DFT results

- amorphous Ga-Zn oxide (Ga:Zn = 5:1), O atom (bonded to 3 Ga; 3.55 Å from the defect) at interstitial H (charge +1; as a hydroxyl; nearest metals Ga at 2.4 Å, Ga at 2.4 Å, Ga at 2.5 Å, Ga at 2.9 Å and Zn at 3.1 Å): HSE06 on r²SCAN geometries (remark: such values missed their lab check; a learned potential made the glass) C_Q(¹⁷O) 4.97 MHz
- amorphous Si₂N₂O surface with 1.7 NH₂/nm², 3.4 OH/nm² and 3.4 NH/nm², etch step (*N)(*O)2Si(OH) + H2O(g) → (*N)(*O)Si(OH)2 + *OH (H2O breaking the Si-O back bond, with a neighbouring group of the surface as the proton's relay), scission of the 1.63 Å bond at the Si with starting bonds Si-O 1.62, 1.63, 1.63 Å and Si-N 1.71 Å, in-plane cell area 1.18 nm²: rev-vdW-DF2//r²SCAN+rVV10 (remark: not checked against measurements; one patch of a glass that a learned potential made; one site of one small amorphous model; the surface is metastable, as it has a lower form) adsorption energy E_ads before reaction (negative = exothermic) -0.93 eV, ΔE_rxn (separated reactants → product, best site found) -0.22 eV
- a parallel bilayer of CdCl2 on ZrSe2 in AbC AbC stacking, sites lettered from the bottom, anions in capitals, strained to a common lattice: rev-vdW-DF2 (remark: not checked against measurements; sensitive to the choice of valence shells) van der Waals gap (distance between facing atomic planes) 3.018 Å
- the product complex of the gas-phase ligand exchange TiF4 + GeH4 → TiHF3 + GeH3F, singlet: r²SCAN-D4//ωB97X-D3(BJ) (remark: not checked against measurements) enthalpy relative to the separated reactants at 298 K 115.0 kJ/mol